HSE06 gives KRb2Nb3O9 (P3m1) (remark: doubtful: it includes the strain energy of another functional's geometry) a ΔH$_{mix}$ relative to KNbO$_{3}$ (R3m) and RbNbO$_{3}$ (R3m) of 2.364 meV/atom.